formula	space group	system	functional	remark	result
AlH(CH₃) adsorbed on (110)-oriented, Al/Ir-terminated IrAl after prior adsorption of 7.8 CH₃ per nm²	-	1.02 nm² surface supercell	rev-vdW-DF2	this method missed its lab check on clean surfaces; the surface itself rearranges; the layer rearranges into a higher form than its reference, and a lower one may exist	E_form (ref. Al(s), CH₄(g)) 0.11 eV
SiO₂ (amorphous, 4.1 surface OH per nm²)	-	C atom (in C8H11O2Si; bonded to H and 2 C; one of 5 alike) of the adsorbed product of the step O-H* + SiPh(OMe)3 → O-SiPh(OMe)2* + MeOH, adsorption density 0.69 nm⁻²	HSE06 ΔSCF on r²SCAN+rVV10 geometries	not checked against measurements; one small patch, and a learned potential made the glass; the surface is metastable, as it has a lower form; the product may have lower forms	core-level C 1s binding-energy shift (relative to C bonded to H and 2 C in gaseous SiPh(OMe)3, a mean over 2 such atoms) -0.32 eV
adsorbate-free Cu (111) facet	-	surface Cu atom (bonded to 9 Cu, and to C and Co of the adsorbate; 0.1 Å above the adsorbate-free surface's top heavy atom; one of 6 alike) beside reacted Co2(CO)8 (split into 2 × C4CoO4 (on Cu)), adsorption density 1.14 nm⁻²	r²SCAN ΔSCF on r²SCAN+rVV10 geometries	its lab check passed, but had no case like this; other products may be lower	Cu 2p3/2 core-level binding energy (CLBE, Fermi-level reference, aligned to one measured peak) 933.03 eV; Cu 2p3/2 core-level shift with respect to the substrate line 0.23 eV; initial-state part of BE(Cu 2p3/2) − BE(substrate Cu 2p3/2) 0.27 eV; ΔBE_final(Cu 2p3/2) vs. substrate peak -0.04 eV
hexagonal La2O3	P-3m1	Al on La's site next to N on O's site, charge 0, spin 1/2, on the O site with 6 La at a mean 2.73 Å, about Cs symmetry, nucleus: La with 6 O at 2.39 to 2.74 Å and 1 N at 2.43 Å, 2.43 Å from the atom with the most spin	r²SCAN on HSE06 geometries	this charge is never the stable one	∫(ρ↑ − ρ↓) dV over the atom's Voronoi cell 0.060 electrons
SnSSe on PtSe₂ with the S plane at the interface (S-Sn-Se upward), AbC BcA stacking	-	registry given bottom first, anions in caps, strained to a shared lattice constant a	rev-vdW-DF2	not checked against measurements; sensitive to the choice of valence shells	E − E(AbC AbC) 13.94 meV per unit cell; interlayer distance between facing atomic planes 2.879 Å
encounter complex in the gas-phase protolytic reaction of Nb(OH)F₄ with H₂O yielding Nb(OH)₂F₃ and HF	-	singlet state	r²SCAN-D4//ωB97X-D3(BJ)	not checked against measurements	enthalpy relative to the separated reactants at 298 K -74.5 kJ mol⁻¹
otherwise Cl-covered Ge(001)-2×1	-	reaction SiH3Cl(g) → SiH2Cl* + H* (dissociative adsorption) at the two atoms of one dimer (bare Ge and bare Ge), 2.56 nm² cell	r²SCAN+rVV10	this method missed its lab check on barriers	activation energy with respect to the adsorbed reactant 0.56 eV; ETS relative to separated reactants -0.06 eV; reverse activation energy 1.73 eV
N₂H₄* → 2 NH₂* on acac-precovered Mo(321) (1.8 acac/nm²)	-	1.67 nm² cell, acac: acetylacetonate	optB88-vdW//rev-vdW-DF2	not checked against measurements; the layer has a lower arrangement that the search missed	surface reaction energy ΔE, each adsorbate in its own cell -3.53 eV
lattice diffusion of S in Ru	-	-	RPBE	the same calculation in r2SCAN missed its lab check	excess energy of S on a substitutional site over the most favorable S configuration there 0.00 eV; energy of the S–vacancy complex on Ru sites above the most stable S configuration there 1.69 eV; relative energy of the S interstitial or interstitialcy, referenced to the most stable S state there 1.91 eV
NH2 adsorbed on fluorinated bixbyite In2O3(111), with 10.1 F per nm²	-	coverage 0.56 per nm², intact	rev-vdW-DF2//r²SCAN+rVV10	not checked against measurements; a self-trapped state could be lower; the gap nearly closes, so it's sensitive to the cell and method; one of several forms of this termination; a bond of the surface opens	adsorption energy, negative when adsorption is favourable -1.75 eV
Mo3Si	Pm-3n	Nb migration by the vacancy mechanism, on Mo's site, paired with a vacancy of Mo	RPBE on r²SCAN geometries	not checked against measurements	Eb(solute–vacancy), with Eb > 0 for attraction 0.11 eV
AlN (aluminium nitride)	-	Hf–B defect pair (Hf(Al)–B(Al)), charge 0, spin 1/2, about C1 symmetry, nucleus: N with 1 B at 1.58 Å, 2 Al at 1.94 to 1.95 Å and 1 Hf at 2.09 Å, 2.09 Å from the atom with the most spin	PBEsol on HSE06 geometries	-	a_iso(¹⁴N) 20.1 MHz; nitrogen-14 anisotropic hyperfine parameter (A∥ − a)/2 1.65 MHz; ¹⁴N nuclear quadrupole coupling constant -1.53 MHz; ∫(ρ↑ − ρ↓) dV over the atom's Voronoi cell 0.058 electrons
2H-molybdenum(IV) sulfide	-	Re–C defect pair (Re(Mo)–C(S)), 2H polytype, at the measured lattice, charge +1, Cs symmetry, local vibrational mode: the highest of 3	r2SCAN	-	fractional contribution of the defect's carbon atom to the kinetic energy of the mode 0.94; mode KE fraction on one Mo (2.02 Å from defect C) 0.03; angle between the c axis and the displacement of the defect C atom 88 °
a Si dangling bond (backed by three N) near the interface of Si3N4 on the polar faces of Al0.25Ga0.75N	-	1.0 Å into the amorphous Si3N4 from interface 2, the N face, (000-1), of Al0.25Ga0.75N against Si3N4, total charge 0, reaction: Si-H + NH3 → Si-NH2 + H2	RPBE + transition-state theory with a kT/h prefactor	one path at one site in one model; not checked against measurements	log10(k_forward [s⁻¹]), ZPE included, at 125 °C -7.7; log10(k_forward [s⁻¹]), ZPE included, at 400 °C 0.9; base-10 logarithm of the reverse rate constant (s⁻¹) including zero-point energy at 125 °C -1.7; base-10 logarithm of the reverse rate constant (s⁻¹) including zero-point energy at 400 °C 4.5
amorphous In-Ga-Zn oxide (In:Ga:Zn = 4:2:3)	-	O atom (bonded to 4 In; 3.40 Å from the defect) at an O vacancy holding one H (charge -1; as H on metal; the missing O was bonded to 3 In and 1 Zn; nearest metals In at 2.0 Å, In at 2.0 Å, Zn at 2.3 Å, In at 2.7 Å and Zn at 3.2 Å)	r2SCAN	such values missed their lab check; a learned potential made the glass; it may ionize in a larger cell; metals trap two of the electrons, and in HSE06 such forms are almost never as stable as charge +1	nuclear quadrupole coupling constant C_Q of ¹⁷O 2.58 MHz; quadrupolar asymmetry parameter ηQ 0.67
one hafnium atom on free-standing monolayer 1H-MoTe₂ with one molybdenum vacancy	-	relaxed adsorption geometry	r²SCAN+rVV10	this method missed its lab check	out-of-plane distance from the center plane of the sheet 0.00 Å
germanium (space group Fd-3m) with a substitutional cadmium concentration of 1.4×10²¹ atoms/cm³ (3.12 at.%)	-	periodic arrangement of neutral dopant atoms, undoped bulk r2SCAN cell dimensions, without spin-orbit coupling, E_CBM evaluated at L	HSE06 on r²SCAN geometries	not checked against measurements	hole Fermi energy Ev − EF of the undoped host at equal hole density in the rigid-band approximation 0.726 eV; DOS at the Fermi level in the rigid-band approximation (undoped host, same hole density) 6.8e+21 per eV per cm³
4H-SiC(0001), with one OH on each top Si atom	-	band of the O-H stretch of hydrogen-bonded OH bonded to Si (the 3rd highest in wavenumber of 3 such; one mode per cell) at the reacting site after the step O-H* + HfCl4 → O-HfCl3* + HCl, 1.0 nm² cell	r²SCAN+rVV10	not checked against measurements; an idealized termination; the product may have lower forms	IR intensity per cell from the dynamic dipole normal to the surface 220 km/mol
amorphous Ga-Zn oxide (Ga:Zn = 2:1)	-	O atom (bonded to 3 Ga; 3.51 Å from the defect) at an O vacancy holding one H (charge -1; as H on metal; the missing O was bonded to 3 Ga; nearest metals Ga at 1.7 Å, Ga at 1.8 Å, Ga at 2.2 Å, Zn at 2.9 Å and Ga at 3.1 Å)	r2SCAN	not checked against measurements; a learned potential made the glass; metals trap two of the electrons; without the cell's charged background, about 0.2 eV higher per unit of positive charge; with the core hole its sign may differ	initial-state ΔBE(O 1s) vs. the O mean in the defect-free film 0.46 eV; defect-induced initial-state shift in the O 1s binding energy of the same atom -0.36 eV
orthorhombic HfO₂ (hafnium dioxide)	Pca2₁	Zr–Si defect pair (Zr(Hf)–Si(Hf)), charge +1, spin 1/2, about C1 symmetry, nucleus: O with 1 Zr at 2.00 Å and 2 Hf at 2.13 to 2.22 Å, 2.84 Å from the atom with the most spin	HSE06	the electron may be partly the host's own	p contribution to the site's PAW-sphere spin magnetisation 0.021 electrons
the reaction cyclo[CCCHCHCHCH]* → CCHCHCHCHC* on Si-terminated Mo5Si3(110)	-	-	harmonic transition-state theory on optB88-vdW//rev-vdW-DF2	the same calculation in rev-vdW-DF2 missed its lab check on barriers	200 °C forward rate constant, log10(k/s⁻¹) -2.5; 300 °C forward rate constant, log10(k/s⁻¹) 0.4; 400 °C forward rate constant, log10(k/s⁻¹) 2.4; log10(k_−1/s⁻¹), reverse step, T = 300 °C 6.3
surface step HCOOH* → HCO* + OH* on Ir (211) precovered by 1.6 (Cp) per nm²	-	1.82 nm² surface supercell	RPBE//rev-vdW-DF2	-	Ea from the adsorbed reactant 0.63 eV; reverse activation energy relative to the separately adsorbed products 1.39 eV
Cu2O	Pn-3m	vacancy of Cu, net spin 1 μB at charge 0 and 0 μB at charge -1, in a metastable form at charge 0	DD-r²SCAN	-	(0/1-) acceptor level above the valence band 0.44 eV; (0/1-) acceptor level below the conduction band 1.71 eV
tetragonal Nb₄N₃	I4/mmm	In diffusion via vacancies, Nb-site substitutional–vacancy pair, vacancy also on the Nb site	r2SCAN	-	Bader charge of In in the lowest-energy configuration 0.17 e; In magnetic moment in the lowest-energy configuration 0 Bohr magnetons; ΔV_rel (ground state) -0.3 Å³; shortest In–N interatomic distance in the most stable configuration 2.73 Å; shortest In–Nb interatomic distance in the most stable configuration 2.80 Å